Crystal; Functional; Remark; Density of states within about 0.4 eV of the Fermi energy [states/eV per atom]
monteponite (cadmium oxide); LDA (VWN); doubtful; 0.048